Computed values

amorphous HfO2 with 6.7 F per nm², O atom (bonded to H and C, and to Hf of the surface; donating an H bond to F) of intact adsorbed MeOH, coverage 0.84 per nm²
functional: r2SCAN on r2SCAN+rVV10 geometries
remark: one small patch, and a learned potential made the glass; the surface is metastable, as it has a lower form; a bond of the surface opens
ground-state partial charge on O from Bader analysis: -1.26 e
final-state partial charge on O from Bader analysis, including the charge of the core hole: -0.75 e
adsorbate's uptake of Bader electrons in response to core ionisation (overstates the charge transfer): 0.17

uncovered (111) face of rhodium, O atom (bonded to H and Si, and to Rh of the surface) of intact adsorbed SiMe3(OH), coverage = 1.01/nm2
functional: r2SCAN on r2SCAN+rVV10 geometries
ground-state partial charge on O from Bader analysis: -1.42 e
final-state partial charge on O from Bader analysis, including the charge of the core hole: -0.97 e
adsorbate's uptake of Bader electrons in response to core ionisation (overstates the charge transfer): 0.41

m-zirconia, Hf at the Zr position complexed with Ta at the Zr position, defect charge of +1
functional: r2SCAN meta-GGA
Q_O (Bader, single atom at r = 1.2 Å from the defect centre): -1.27 e
Q_O (Bader, single atom at r = 1.3 Å from the defect centre): -1.32 e
Q_O (Bader, single atom at r = 2.5 Å from the defect centre): -1.25 e
average Bader charge of 2 O atoms 2.7 Å from the defect center: -1.35 e
Q_O (Bader, single atom at r = 2.9 Å from the defect centre): -1.36 e
Q_O (Bader, single atom at r = 3.0 Å from the defect centre): -1.26 e

A-type lanthanum oxide, Hf at the La position complexed with a La vacancy, charge 0, on the O site with 4 La at 2.37 to 2.45 Å, atom: O with 1 O at 1.49 Å, 1 Hf at 2.23 Å and 2 La at 2.50 to 2.58 Å, part of the defect
functional: r2SCAN meta-GGA
ground-state q_Bader(O): -0.77 e

α-cristobalite SiO2(101) with 4.9 single silanols per nm², surface O atom (bonded to H and Si, and to V of the adsorbate; level with the adsorbate-free surface's top heavy atom) beside the adsorbed product of the step O-VO(OiPr)2* + H → O-VO(OiPr)(OCMe2)* + H2 (earlier: VO(OiPr)3 binds at O-H and loses OiPr as iPrOH), coverage 0.61 per nm²
functional: r2SCAN on r2SCAN+rVV10 geometries
remark: the product may have lower forms
ground-state partial charge on O from Bader analysis: -1.47 e
final-state partial charge on O from Bader analysis, including the charge of the core hole: -0.90 e

clean TiN(100) surface, O atom (bonded to C and Si, and to Ti of the surface; O-C 1.42 Å, O-Si 1.71 Å, O-surface Ti 2.27 Å) of intact adsorbed Si(nPr)(OMe)3, coverage = 0.56/nm2
functional: r2SCAN on r2SCAN+rVV10 geometries
ground-state partial charge on O from Bader analysis: -1.39 e

hafnium silicate in I41/amd, no. 141, P at the Si position, defect charge of -1
functional: r2SCAN meta-GGA
Q_O (Bader, single atom at r = 4.6 Å from the defect centre): -1.49 e
Q_O (Bader, single atom at r = 6.0 Å from the defect centre): -1.50 e

clean GaN(10-10) surface, O atom (in O4Ru; bonded to Ru) of reacted RuO4 (split into O3Ru (on Ga and N) and O (on Ga)), coverage = 1.01/nm2
functional: r2SCAN on r2SCAN+rVV10 geometries
remark: other products may be lower; less sure, as electrons probably drifted into a level that the hole pulls down
final-state partial charge on O from Bader analysis, including the charge of the core hole: -0.39 e
adsorbate's uptake of Bader electrons in response to core ionisation (overstates the charge transfer): 0.68

HZO in Pc, no. 7, C at the O position complexed with La at the Hf position, polar orthorhombic polymorph, (001) planes occupied alternately by hafnium and zirconium, defect of net charge +1 at the oxygen position 2.12 to 2.24 Å from 2 Hf and 2.15 to 2.26 Å from 2 Zr
functional: r2SCAN meta-GGA
Q_O (Bader, single atom at r = 2.4 Å from the defect centre): -1.33 e
partial charge q from Bader analysis of one O atom 2.5 Å away from the defect center, the lower in signed value of 2 types there: -1.33 e
Bader charge on a single O atom at 2.5 Å from the defect centre, the higher of 2 distinct values there: -1.21 e
Q_O (Bader, single atom at r = 2.6 Å from the defect centre): -1.30 e
partial charge q from Bader analysis of one O atom 2.7 Å away from the defect center, the lower in signed value of 2 types there: -1.35 e
Bader charge on a single O atom at 2.7 Å from the defect centre, the higher of 2 distinct values there: -1.23 e

β-Si3N4 (0001) facet functionalized with OH at 6.0/nm² and NH at 6.0/nm², surface O atom (bonded to Si, and to Zr of the adsorbate; accepting 2 H bonds from N; 0.2 Å above the adsorbate-free surface's top heavy atom) beside reacted ZrCp(NMe2)3 (turned into C11H24N3Zr (with H from the slab, on O)), coverage = 0.67/nm2
functional: r2SCAN on r2SCAN+rVV10 geometries
remark: the surface is metastable, as it has a lower form; other products may be lower
ground-state partial charge on O from Bader analysis: -1.55 e
final-state partial charge on O from Bader analysis, including the charge of the core hole: -0.89 e

tetragonal strontium titanate in I4/mcm, no. 140, La at the Sr position complexed with an O vacancy, charge +3, on the O site with 2 Ti at 1.96 Å and 4 Sr at 2.67 to 2.85 Å, atom: O with 2 Ti at 1.93 to 2.05 Å, 1 La at 2.63 Å and 3 Sr at 2.64 to 3.02 Å, 2.6 Å from the defect
functional: r2SCAN meta-GGA
ground-state q_Bader(O): -1.32 e
change in O Bader charge relative to the perfect crystal: -0.01 e

alpha-alumina, C at the O position complexed with La at the Al position, defect charge of 0
functional: r2SCAN meta-GGA
Q_O (Bader, single atom at r = 2.8 Å from the defect centre): -1.41 e
Q_O (Bader, single atom at r = 2.9 Å from the defect centre): -1.59 e
partial charge q from Bader analysis of one O atom 3.0 Å away from the defect center, the lower in signed value of 2 types there: -1.67 e
Bader charge on a single O atom at 3.0 Å from the defect centre, the higher of 2 distinct values there: -1.59 e
Q_O (Bader, single atom at r = 3.1 Å from the defect centre): -1.67 e
Q_O (Bader, single atom at r = 3.3 Å from the defect centre): -1.68 e

Si0.5Ge0.5(100) passivated with OH on the Si end and H on the Ge end of every dimer, switching sides from one dimer to the next in the row, O atom (bonded to Ru, and to Si of the surface; one of 2 alike) of intact adsorbed RuO4, coverage = 0.82/nm2
functional: r2SCAN on r2SCAN+rVV10 geometries
remark: one random arrangement of the alloy; at best metastable, as a reacted form is lower; a bond of the surface opens
ground-state partial charge on O from Bader analysis: -1.15 e
initial-state O 1s CLS range over like atoms (max − min): 0.15 eV

single O atom inserted into amorphous VN, begun with parallel moments, in one cell, at the highest saddle of the easiest endless path, with nearby atoms V 1.93, V 1.98, V 2.00 Å away
functional: GGA-PBEsol
remark: a learned potential made the glass
O net atomic charge (Bader partitioning): -1.07 e
estimated oxygen partial volume v_O: 5.6 Å^3
maximum host-atom displacement (N atom): 1.16 Å

rhombohedral LaAlO3 in R-3c, Sb on Al's site, charge +2, atom: O with 1 Al at 1.93 Å, 1 Sb at 1.95 Å and 4 La at 2.54 to 3.04 Å, 1.9 Å from the defect
functional: r2SCAN meta-GGA
ground-state q_Bader(O): -1.44 e
change in O Bader charge relative to the perfect crystal: 0.11 e

cubic Y2O3 in Ia-3, Ge on Y's site next to Ge on Y's site, charge -2, on the Y site with 6 O at 2.25 to 2.33 Å and the Y site with 6 O at 2.28 Å, atom: O with 1 Ge at 1.86 Å and 2 Y at 2.18 to 2.44 Å, 1.9 Å from the defect
functional: r2SCAN meta-GGA
ground-state q_Bader(O): -1.40 e
change in O Bader charge relative to the perfect crystal: 0.07 e

ZrSiO4 in I41/amd, La on Zr's site next to a vacancy of O, charge -1
functional: r2SCAN meta-GGA
remark: the vacancy's electrons may be shared out unevenly
Q_O (Bader, single atom at r = 2.3 Å from the defect centre): -1.51 e
Q_Si (Bader, single atom at r = 2.4 Å from the defect centre): 1.88 e
average Bader charge of 2 O atoms 2.5 Å from the defect center: -1.50 e
average Bader charge of 2 O atoms 2.6 Å from the defect center: -1.49 e
Q_Zr (Bader, single atom at r = 2.9 Å from the defect centre): 2.63 e
Q_Si (Bader, single atom at r = 3.0 Å from the defect centre): 3.19 e

clean 4H-SiC(11-20) surface, O atom (in C5H7O2; bonded to C, and to Si of the surface; one of 2 alike) of reacted acetylacetone (enol) (split into C5H7O2 (on C and Si) and H (on C)), coverage = 0.93/nm2
functional: r2SCAN on r2SCAN+rVV10 geometries
remark: other products may be lower
ground-state partial charge on O from Bader analysis: -1.41 e
final-state partial charge on O from Bader analysis, including the charge of the core hole: -0.81 e
adsorbate's uptake of Bader electrons in response to core ionisation (overstates the charge transfer): 0.26
initial-state O 1s CLS range over like atoms (max − min): 0.09 eV

Mo(110)/m-HfO2(010)/Mo(110) stack with 5.6 extra O atoms per nm², O atom (bonded to 2 Hf at 2.00 to 2.07 Å and 1 Mo at 2.20 Å; 2.8 Å from the defect's centre; 2.0 Å into the monoclinic HfO2(010) from the electrode's outer plane) at Si on Mo's site (0.4 Å into the electrode from the electrode's outer plane) in a stack
functional: r2SCAN meta-GGA
remark: one small model of the interface; includes a wider rearrangement of the stack
Bader partial charge q of oxygen (ground state): -1.28 e
increase in electron population on the core-hole atom from states within about 1 eV of the Fermi energy: -0.03

uncovered (111) face of platinum, O atom (in Cl3MoO; bonded to Mo) of the adsorbed product of the step MoOCl4 → MoOCl3* + Cl*, coverage = 0.94/nm2
functional: r2SCAN on r2SCAN+rVV10 geometries
remark: the program warned about the relaxation's electronic state; the product may have lower forms
ground-state partial charge on O from Bader analysis: -0.72 e
final-state partial charge on O from Bader analysis, including the charge of the core hole: -0.54 e
adsorbate's uptake of Bader electrons in response to core ionisation (overstates the charge transfer): 0.86

bixbyite scandium oxide, F at the O position complexed with a Sc vacancy, defect charge -2, at the Sc position coordinated by 6 oxygen atoms at 2.12 Å
functional: r2SCAN meta-GGA
average Bader charge of 2 O atoms 3.4 Å from the defect center: -1.38 e
Q_O (Bader, single atom at r = 3.5 Å from the defect centre): -1.31 e
Q_Sc (Bader, single atom at r = 3.5 Å from the defect centre): 2.06 e
average Bader charge of 2 Sc atoms 4.1 Å from the defect center: 2.06 e

quartz-type germanium dioxide, P at the Ge position complexed with an O vacancy, charge -1, atom: O with 1 P at 1.48 Å, part of the defect
functional: r2SCAN meta-GGA
remark: the vacancy's electrons may be shared out unevenly
ground-state q_Bader(O): -1.51 e
change in O Bader charge relative to the perfect crystal: -0.25 e

amorphous InGaZnO4 with 6.9 OH per nm², surface O atom (bonded to H and In, and to Al of the adsorbate; 0.3 Å above the adsorbate-free surface's top heavy atom) beside the adsorbed product of the step O-AlEt2* + H2O → O-AlEt(OH)* + C2H6 (earlier: AlEt3 monomer binds at O-H and loses Et as C2H6), coverage 0.86 per nm²
functional: r2SCAN on r2SCAN+rVV10 geometries
remark: one small patch, and a learned potential made the glass; the surface is metastable, as it has a lower form; the product may have lower forms
ground-state partial charge on O from Bader analysis: -1.39 e
final-state partial charge on O from Bader analysis, including the charge of the core hole: -0.84 e

(2×2)-O_hcp/Ru(0001) at θ_O = 0.25, surface O atom (bonded to Ru, and to Si of the adsorbate; 0.8 Å above the adsorbate-free surface's top heavy atom) beside reacted SiH2(NHtBu)2 (split into C8H20N2Si (on O and Ru) and 2 × H (on Ru)), coverage = 0.57/nm2
functional: r2SCAN on r2SCAN+rVV10 geometries
remark: other products may be lower
ground-state partial charge on O from Bader analysis: -1.32 e
final-state partial charge on O from Bader analysis, including the charge of the core hole: -0.85 e

bare (101) surface of anatase TiO2, surface O atom (bonded to 2 Ti, and to Ta of the adsorbate; 0.1 Å above the adsorbate-free surface's top heavy atom) beside intact adsorbed TaCl5, coverage = 0.86/nm2
functional: r2SCAN on r2SCAN+rVV10 geometries
ground-state partial charge on O from Bader analysis: -1.21 e
final-state partial charge on O from Bader analysis, including the charge of the core hole: -0.78 e

junction of amorphous HfO2 and amorphous SiO2 between TiN(001) slabs with its oxygen content raised by 1.7 atoms per square nanometer, O atom (bonded to 3 Hf at 2.07 to 2.45 Å and 1 Ti at 2.10 Å; 3.3 Å from the defect's centre; 2.0 Å into the amorphous HfO2 from the electrode's outer plane) at interstitial H (4.0 Å into the amorphous HfO2 from the electrode's outer plane) in a stack
functional: r2SCAN meta-GGA
remark: one small model of the interface; the stack has a lower, rebuilt form; includes a wider rearrangement of the stack
Bader partial charge q of oxygen (ground state): -1.37 e
increase in electron population on the core-hole atom from states within about 1 eV of the Fermi energy: 0.00